Calculated properties

Calculations on CH2C(O)CHNC* dissociation into CH2C(CH)O* and CN* on Cu(111) with rev-vdW-DF2 yield a N-C distance in the transition state (breaking bond) of 2.43 Å, a magnitude of the transition state's imaginary frequency (rigid slab) of 124 cm-1, a net Bader charge on the adsorbate in the transition state of -1.10 e and a zero-point correction to the forward barrier of -0.10 eV.
With rev-vdW-DF2, we obtain for CHNC* dissociation into CH* and CN* on Ni(111) a N-C distance in the transition state (breaking bond) of 1.82 Å, a magnitude of the transition state's imaginary frequency (rigid slab) of 460 cm-1, a net Bader charge on the adsorbate in the transition state of -0.83 e and a zero-point correction to the forward barrier of -0.05 eV.
Calculations on CH2NCH2* → CH2N* + CH2* on Si-terminated NiSi2(111) with rev-vdW-DF2 yield a N-C distance in the transition state (breaking bond) of 2.21 Å, a magnitude of the transition state's imaginary frequency (rigid slab) of 301 cm-1, a net Bader charge on the adsorbate in the transition state of -1.22 e and a zero-point correction to the forward barrier of -0.12 eV.
With rev-vdW-DF2, we obtain for the CH3CH(CH2)NCHCNC(CH2)CH3* → CH3C(CH2)NCCHN* + CH3CHCH2* step on the Ni-terminated (100) facet of δ-Ni2Si, indexed with b < a < c a N-C distance in the transition state (breaking bond) of 2.20 Å, a magnitude of the transition state's imaginary frequency (rigid slab) of 369 cm-1, a net Bader charge on the adsorbate in the transition state of -1.73 e and a zero-point correction to the forward barrier of -0.09 eV.
Calculations on the reaction CHNC* → CH* + CN* on Rh(111) with rev-vdW-DF2 yield a N-C distance in the transition state (breaking bond) of 1.79 Å, a magnitude of the transition state's imaginary frequency (rigid slab) of 541 cm-1, a net Bader charge on the adsorbate in the transition state of -0.65 e and a zero-point correction to the forward barrier of -0.07 eV.
Calculations on the surface reaction CH3C(C)NC_ads → CH3CC_ads + CN_ads at the Al/Co-terminated (110) surface of CoAl with rev-vdW-DF2 yield a N-C distance in the transition state (breaking bond) of 1.89 Å, a magnitude of the transition state's imaginary frequency (rigid slab) of 403 cm-1, a net Bader charge on the adsorbate in the transition state of -1.63 e and a zero-point correction to the forward barrier of -0.04 eV.
Calculations on the reaction Me-amd* → CH3CNCH3* + CH3N* on Al/Sc-terminated Al3Sc(111) (Me-amd: N,N'-dimethylacetamidinate) with rev-vdW-DF2 yield a N-C distance in the transition state (breaking bond) of 1.80 Å, a magnitude of the transition state's imaginary frequency (rigid slab) of 214 cm-1, a net Bader charge on the adsorbate in the transition state of -2.33 e and a zero-point correction to the forward barrier of -0.04 eV.
Calculations on the surface reaction CH3N(CH)CH2_ads → CH3NCH_ads + CH2_ads at the Al/Ir-terminated (110) surface of IrAl with rev-vdW-DF2 yield a N-C distance in the transition state (breaking bond) of 1.99 Å, a magnitude of the transition state's imaginary frequency (rigid slab) of 388 cm-1, a net Bader charge on the adsorbate in the transition state of -0.65 e and a zero-point correction to the forward barrier of -0.10 eV.
Calculations on CH2NC* → CH2* + CN* over the Si-terminated (011) facet of RhSi (MnP-type structure, b < a < c) with rev-vdW-DF2 yield a N-C distance in the transition state (breaking bond) of 2.42 Å, a magnitude of the transition state's imaginary frequency (rigid slab) of 195 cm-1, a net Bader charge on the adsorbate in the transition state of -1.08 e and a zero-point correction to the forward barrier of -0.12 eV.
Calculations on the reaction Me-amd* → CH3CNCH3* + CH3N* on Ni/Si-terminated NiSi(111) (Me-amd: N,N'-dimethylacetamidinate) with rev-vdW-DF2 yield a N-C distance in the transition state (breaking bond) of 1.89 Å, a magnitude of the transition state's imaginary frequency (rigid slab) of 236 cm-1, a net Bader charge on the adsorbate in the transition state of -2.14 e and a zero-point correction to the forward barrier of -0.10 eV.